Computed values

monoclinic BaPd₂Sn [C2/m]; r2SCAN meta-GGA; volume 26.0 Å³ per atom
Rb2ZrF6 [Fm-3m]; DFT (PBEsol); formation energy -3.38 eV per atom
cubic calcium indium oxide (CaIn₂O₄) [Fd3̄m]; SevenNet-l3i5+D3(BJ) (machine-learned potential); bulk modulus 121 GPa
monoclinic Pb₃S₂Se [C2/c], -1.6% biaxial strain in the (001) plane; r2SCAN meta-GGA; lattice constant a 7.278 Å; lattice constant b 12.63 Å; lattice constant c 7.496 Å; density 7.793 g/cm³; mean distance to the nearest neighbour 2.972 Å; shortest distance from S to its first shell of neighbours 2.945 Å
CuAlSe2 [P42/m]; optPBE-vdW; formation energy -0.58 eV per atom
rhombohedral CsRb₂LuI₆ [R3]; SOGGA (remark: without LO-TO splitting); highest zone-center phonon 128 cm⁻¹
trigonal PdAuSb₂ [P3̄m1]; SevenNet-l3i5 (machine-learned potential); elastic constant C44 9.96 GPa; Poisson's ratio (Hill average) 0.433; longitudinal speed of sound in a polycrystal 3.270 km/s; transverse speed of sound in a polycrystal 1.124 km/s; elastic Debye temperature 134.3 K
orthorhombic NiAuIn [Imma], +3% uniaxial strain along [010]; MACE-MPA-0 (machine-learned potential); volume 19.1 Å³ per atom
orthorhombic HgMg₃STe₃ [Amm2]; r2SCAN meta-GGA; hole mass (harmonic mean over directions) 0.381 m_e
K3Cu3P2 [R-3m], at 4 GPa; HSE06 hybrid DFT; change in volume -10.60 %
rhombohedral PbSc₂RuO₆ [R3]; optB88-vdW (remark: doubtful: it includes the strain energy of another functional's geometry); formation energy -2.47 eV per atom
rhombohedral TiTaAgC [R3m]; r2SCAN meta-GGA (remark: doubtful); resistivity from phonons at 300 K (in the basal plane) 36.37 μΩ cm; resistivity from phonons at 300 K (along c) 67.31 μΩ cm; electron-phonon coupling constant λ 0.210; electrons' mean free path at 300 K 11.74 nm